First-principles data

crystal; space group; system; functional; remark; result; experiment
BiTlSeTe; P6̄m2, No. 187; -; PBEsol; without LO-TO splitting; ω_max(Γ) 150 cm-1; -
LaAg5Se4; C2/m; +1.6% biaxial strain in the (100) plane, other dimensions held; HSE06; -; theoretical VBM–CBM gap 0.60 eV; -
Sr-In-Cd compound Sr₂In₆Cd; P3̄m1, No. 164; -; PBEsol; -; atomic volume 27.1 Å^3/atom; -
Ag₆SnSO₈; I4₁/amd, No. 141; +2% biaxial strain parallel to (110); MACE-MPA-0 (machine-learned potential); -; "E(ε) − E(0) 2.778 meV per atom; ⟨σ∥⟩ (tension positive) 1.394 GPa"; -
C₂₆H₁₂Se₈; P1̄, No. 2; -; r2SCAN+D3(BJ); without LO-TO splitting; ω_max(Γ) 3229 cm-1; -
tantalum gallium chloride Ta₂GaCl₆; C2/m, No. 12; -; N12; -; average DOS within approximately ±0.2 eV of the Fermi level 0.144 states/eV per atom; -
chalcopyrite CuAlSe2; I-42d; +1% uniaxial strain along [001], other dimensions held; SCAN; -; "E(ε) − E(0) 0.397 meV per atom; uniaxial stress (+ tensile, − compressive) 0.962 GPa"; -
Ga₂Al₅P₄Bi₃; R3m, No. 160; -; optPBE-vdW; -; theoretical VBM–CBM gap 0.00 eV; -
Mo-Pd-Ag compound MoPd₄Ag; Pmmm, No. 47; -1.2% biaxial strain parallel to (010); EAM (force field); -; "E(ε) − E(0) 1.682 meV per atom; ⟨σ∥⟩ (tension positive) -1.458 GPa"; -
strontium silver nitride Sr₈AgN₄; R3̄m, No. 166; -; LDA; doubtful: it includes the strain energy of another functional's geometry; E_f -0.86 eV/atom; -
beryllium phosphide BeP₂; P2₁/c, No. 14; -; GLLB-SC; -; theoretical minimum direct band gap 1.764 eV; -
lanthanum manganese ruthenium phosphide LaMnRuP₂; I4̄m2, No. 119; -; HSE06; -; average DOS within approximately ±0.4 eV of the Fermi level 0.422 states/eV per atom; -
potassium strontium tantalum oxide K₂SrTa₂O₇; I4/mmm, No. 139; -; PBEsol; -; "lowest zone-centre optic mode frequency (negative when imaginary) 67.60 cm-1; mean clamped-ion dielectric constant 4.210; long-wavelength refractive index n∞ averaged over polarisation directions 2.052; birefringence Δn (ne − no) -0.142"; -
Ni-Rh-Cu compound NiRh₂Cu₅; Pmmm, No. 47; -; r2SCAN; -; theoretical VBM–CBM gap 0.00 eV; -
Zr-Ti-V-Ag compound Zr₆TiV₃Ag₂; I4mm, No. 107; -; r2SCAN; doubtful; "average DOS within approximately ±0.4 eV of the Fermi level 0.848 states/eV per atom; spin polarisation of the electronic states near the Fermi level -18.94 %; largest local magnetic moment (spin contribution) 2.521 μ_B"; -
Cd₂GeSe₄; Aem2, No. 39; -; PET-OMAD-S (machine-learned potential); -; E_f -0.38 eV/atom; -
GaAl5P4As2; Cm; -; PBEsol+D3(BJ)+SOC; -; theoretical VBM–CBM gap 1.45 eV; -
yttrium tin bismuth sulfide Y₄SnBiS₂; P2/m, No. 10; -; PET-OMAD-S (machine-learned potential); -; "G_Hill 36.70 GPa; modulus of elasticity (Hill average) 94.67 GPa; Poisson's ratio (Voigt–Reuss–Hill average) 0.290; isotropic aggregate VP 4.442 km/s; polycrystalline transverse sound velocity 2.417 km/s; Debye characteristic temperature from elastic data 275.7 K"; -
LaTaN₂O; Fmmm, No. 69; C2/m starting geometry; WC; -; theoretical VBM–CBM gap 0.60 eV; LaTaN2O (perovskite): optical gap = 2.0 eV (powder, 298 K, diffuse reflectance onset)
Ti2InN; P63/mmc; -; PET-OMAD-S (machine-learned potential); -; atomic volume 14.0 Å^3/atom; -
lanthanum tantalum phosphide LaTaP₂; R3̄m, No. 166; -; AM05; -; E_f -1.10 eV/atom; -
Ti3NbC2N2; R3m; -; HSE06; -; theoretical VBM–CBM gap 0.00 eV; -
LaYMn4Si4; Cmmm; -; HSE06; doubtful; atomic volume 18.7 Å^3/atom; -
C₁₀H₆As₄O₄; Fmmm, No. 69; -; MACE-MPA-0 (machine-learned potential); doubtful: it includes the strain energy of another functional's geometry; E_f -0.18 eV/atom; -